transition-state theory on rev-vdW-DF2//r2SCAN+rVV10 run on H-covered 4H-SiC(000-1) with bilayer steps, apart from the reacting sites, reaction SiH2(g) + CH3* → CH2(SiH3)* (insertion in a surface bond) at a surface Si atom at a step's edge, co-adsorbed H on an adjacent Si, slab supercell with 2.62 nm² surface area per side (remark: not checked against measurements; a structure isn't fully relaxed) finished: log10(rate/s⁻¹) per free site from the gas at 1 Torr, 1100 °C = 0.9, log10(rate/s⁻¹) per free site from the gas at 1 Torr, 1350 °C = 1.3, log10(rate/s⁻¹) per free site from the gas at 1 Torr, 1600 °C = 1.5
transition-state theory on RPBE//r2SCAN+rVV10 run on H-passivated Si(100)-(2×1), each dimer atom bonded to one H, reaction Si-H* + MoO2Cl2 → Si-Cl* + MoHO2Cl (ligand's swap with surface hydrogen), in-plane supercell area 1.18 nm² (remark: not checked against measurements) finished: log10(rate/s⁻¹) per free site from the gas at 1 Torr, 100 °C = -20.9, log10(rate/s⁻¹) per free site from the gas at 1 Torr, 200 °C = -16.3, log10(rate/s⁻¹) per free site from the gas at 1 Torr, 300 °C = -13.4, log10(rate/s⁻¹) per free site from the gas at 1 Torr, 400 °C = -11.3
scalar-relativistic r2SCAN run on isolated neutral O–Mg atom pair, unrestricted formalism, lowest electronic state obtained finished: total spin squared ⟨S²⟩ at an interatomic distance of 0.3 Å = 0.00, total spin squared ⟨S²⟩ at an interatomic distance of 0.35 Å = 0.00, total spin squared ⟨S²⟩ at an interatomic distance of 0.4 Å = 0.00, total spin squared ⟨S²⟩ at an interatomic distance of 0.45 Å = 0.00, total spin squared ⟨S²⟩ at an interatomic distance of 0.5 Å = 0.00, total spin squared ⟨S²⟩ at an interatomic distance of 0.6 Å = 0.00
ωB97M-V//ωB97X-D3(BJ) run on gaseous ZnH(OH), name: hydrido(hydroxo)zinc (remark: not checked against measurements) finished: ionisation energy (vertical) = 10.97 eV, first adiabatic ionization energy = 10.61 eV
HSE06 (partly with r2SCAN force constants) + T-matrix and Boltzmann transport run on wurtzite AlN, Si substitutional on Al, charge state +1, free-carrier scattering neglected, defect concentration 1 × 10²⁰ cm⁻³, T = 300 K, RTA (remark: the same calculation in r2SCAN missed its lab check on dopants that give free carriers; the defect's scattering is probably a little low) finished: 50% accumulation frequency of the lattice thermal conductivity = 4.8 THz, cutoff phonon mean free path for 50% accumulation of κ_lat = 330 nm
r2SCAN+rVV10 run on strontium- and zirconium-codoped wurtzite GaN, with 12.5% and 12.5% of cation sites occupied, respectively, zero external stress, random alloy modelled by one Ga36Sr6Zr6N48 SQS finished: effective number of nearest neighbors of N = 3.5, average bond length of N = 1.981 angstrom
r2SCAN on HSE06 geometries run on A-type La2O3, oxygen divacancy, charge +1, spin 1/2, on the O site with 6 La at a mean 2.73 Å and the O site with 4 La at a mean 2.39 Å, about Cs symmetry, nucleus: La with 6 O at 2.32 to 2.76 Å, 6.82 Å from the atom with the most spin, mean of 2 alike finished: Voronoi spin population of the atom = 0.113 electrons
transition-state theory on r2SCAN+rVV10 run on hydrogen-passivated Ge(100)-2×1 surface with one hydrogen atom on each dimer atom, etch step (*Ge)GeF3 + HF(g) + H2O(g) → *GeH + GeF4(g) + H2O(g) (HF breaking the last Ge-Ge back bond, with H2O as the proton's relay; once the site has reacted with 2 HF), A_cell = 1.28 nm² (remark: this method missed its lab check on barriers) finished: log10 k (k in s⁻¹, reaction from the adsorbed state, 25 °C) = -22.7, log10 k (k in s⁻¹, reaction from the adsorbed state, 250 °C) = -8.4, log10 k (k in s⁻¹, reaction from the adsorbed state, 600 °C) = -0.8
ωB97M-V/C-PCM//B3LYP-D4 run on gallium silicate wet-etch step in which aqueous OH⁻ cleaves the Ga–O bond of the model cluster [Ga(OH)3-OSi(OH)3]⁻, microsolvated by 3 additional H2O, c(etchant) = 1 mol/L, bond hydrolysis (remark: this method missed its lab check; the change with temperature is unreliable; continuum solvation is poor at so high a charge; the metal has fewer neighbors than in many solids, so may react far more easily than its film; the metal may hold too few waters; ωB97M-V's barriers on metals are below measured ones; forms with a further bridge, which can be much lower, were left out) finished: log10 of the per-bond transition state theory rate in s⁻¹ at 80 °C in 1 M etchant = 6.7
r2SCAN+rVV10 run on bare Cu(111), HfCl4 adsorbed on a full inhibitor layer of trichloro(propyl)silane (bound by Si(nPr)Cl3 → SiC3H7Cl2* + Cl*; 2.0 per nm²), less one molecule per cell,, 1.48 nm² cell (remark: not checked against measurements) finished: adsorption energy for molecular (undissociated) adsorption, negative if favorable = -1.51 eV
ωB97M-V/SMD//B3LYP-D4 run on reaction H2O + Si(OH)3(SnH3) → Si(OH)4 + SnH4 in aqueous solution, solutes in molecular (undissociated) form, 1 M in pure water, implicit solvation only (remark: checked against only a few measurements) finished: reaction free energy at 25 °C = -107.8 kJ mol⁻¹, electronic energy change of the reaction = -91.6 kJ mol⁻¹
transition-state theory on optB88-vdW//r2SCAN+rVV10 run on dried amorphous SiO2 with 1.4 × 10¹⁴ free OH/cm² and strained, exposed surface Si, MoO2Cl2 adsorbed on a full inhibitor layer of aniline (bound by aniline → C6H6N* + H*; 1.4 per nm²), less one molecule per cell,, 1.45 nm² surface unit cell, gas-phase pressure of 10 Pa (remark: not checked against measurements; one patch of a glass that a learned potential made; the slab has a lower form; with estimated vibrations) finished: log10 of the equilibrium fractional coverage by the intact molecule at 400 °C, ignoring reactions = -7.4
B2GP-PLYP-D3(BJ)//ωB97X-D3(BJ) run on gas-phase dissociative ionization e⁻ + SiF3(NMe2) → SiF3 + NMe2⁺ + 2 e⁻ (remark: not checked against measurements; a ground state's spin is unsure; the ion is taken intact, though it has a lower isomer) finished: 0 K thermochemical limit for the reaction = 13.31 eV
vdW-DF2 run on aniline adsorbed on Mo(110), with half a layer of O in threefold hollows (2×1), coverage 0.89 per nm², intact finished: minimum N-Mo distance between adsorbate N and surface Mo = 2.49 angstrom
PBE0-D3(BJ)//ωB97X-D3(BJ) run on the gas-phase dissociative electron attachment e⁻ + Ru(EtCp)Me(CO) → Ru(EtCp)(CO) + CH3⁻ (remark: not checked against measurements) finished: 0 K thermochemical limit for the reaction = 2.54 eV
LAK on r2SCAN geometries run on amorphous InGaZnO4 (cooled at 270 K/ps), Zn atom (bonded to 4 O; 3.18 Å from the defect) at interstitial H (charge -1; as H on metal; nearest metals In at 1.8 Å, In at 1.9 Å, In at 2.6 Å, Zn at 3.2 Å and In at 3.6 Å) (remark: such values missed their lab check; a learned potential made the glass; usually not the lowest form at this charge; the sign means little, as η is near 1) finished: ⁶⁷Zn quadrupole coupling constant (C_Q) = 23.0 MHz
transition-state theory on r2SCAN+rVV10 run on amorphous HfO2 with 6.7 OH per 100 Å² of surface, (tert-butyl)phosphine adsorbed, 1.19 nm² surface unit cell, gas-phase pressure of 10 Pa (remark: not checked against measurements; one patch of a glass that a learned potential made) finished: log10 of the equilibrium fractional coverage by the intact molecule at 250 °C, ignoring reactions = -4.0
r²SCAN run on polar orthorhombic (Pca21) ZrO2 with 12.5% Ce on the cation sites, the dopants filling adjacent cation planes in turn, normal to the a axis, stress-free Zr28Ce4O64 supercell, lowest-barrier unconstrained polarization reversal pathway found in 32 f.u. (remark: not checked against measurements) finished: energy barrier for polarization reversal = 22.9 meV per formula unit
r²SCAN run on C substituting for Si at the (101) twin boundary in MnP-type NiSi, one solute atom per 1.01 nm² (remark: not checked against measurements; the solute relaxes over 1 Å off that site) finished: solute binding energy at the most stable site relative to a substitutional site in bulk NiSi, negative if bound = -0.46 eV
RPBE on r2SCAN+rVV10 geometries run on one Mn atom on suspended single-layer 1H-MoSe2 with a vacancy cluster of one Mo plus its six nearest-neighbour Se atoms (remark: not checked against measurements; the empty opening is metastable; leaving the opening costs more; a lower state that displaces an atom of the sheet isn't counted) finished: through-sheet diffusion barrier from the deepest site = 0.38 eV
r2SCAN ΔSCF on r2SCAN+rVV10 geometries run on bare CoSi2(111), ending in a Si-Co-Si trilayer, Si atom (bonded to O and 3 C) of intact adsorbed SiMe3(OH), coverage 0.91 per nm² (remark: its lab check passed, but had no case like this) finished: Si 2p3/2 initial-state shift vs. the substrate line = 0.39 eV
rev-vdW-DF2 on r2SCAN+rVV10 geometries run on one oxygen atom on suspended defect-free graphene (remark: r2SCAN+rVV10 missed the one such barrier measured; bonds of the sheet break open; partly strain, at r2SCAN+rVV10's lattice constant) finished: energy of the penetration transition state with respect to the isolated atom = 2.93 eV, energy relative to ½ O2 (at the transition state for passing through) = 5.99 eV
HSE06-D3(BJ) on r2SCAN+rVV10 geometries run on PtS2 bilayer with antiparallel layers shifting laterally from AbC AcB to AbC BaC stacking order, anion sites in capitals, lowest plane first, at a biaxial strain of -2% (remark: not checked against measurements) finished: change in the electrostatic potential step (top vacuum minus bottom vacuum) = -166.8 mV, switchable vertical polarization in 2D (half the absolute difference in areal dipole density between the two states) = 0.739 pC/m
r2SCAN on r2SCAN+rVV10 geometries run on gaseous fluorodimethylaluminium (AlMe2F), F atom (bonded to Al), isolated molecule finished: Bader effective charge of fluorine in the ground state = -0.86 e, Bader charge of F with the core hole (hole charge included) = 0.00 e